Simulation summary

indium gallium oxide (amorphous, 1 In per 5 Ga), Ga atom (bonded to 4 O at 1.83 to 1.86 Å), pristine, quenched model 4
functional: DFT (r2SCAN)
remark: such values missed their lab check; a learned potential made the glass; the sign means little, as η is near 1
⁷¹Ga quadrupolar coupling constant C_Q: 14.7 MHz
quadrupolar asymmetry parameter ηQ: 0.96

gallium zinc oxide (amorphous, 2 Ga per 1 Zn), Ga atom (bonded to 4 O and 1 H; to 5 O without the defect; 1.95 Å from the defect) at an O vacancy holding one H (charge +1; as H on metal; the missing O was bonded to 3 Ga; nearest metals Ga at 1.7 Å, Ga at 2.1 Å, Ga at 3.0 Å, Ga at 3.0 Å and Zn at 3.1 Å)
functional: HSE06 on r2SCAN geometries
remark: such values missed their lab check; a learned potential made the glass
⁷¹Ga quadrupolar coupling constant C_Q: 31.5 MHz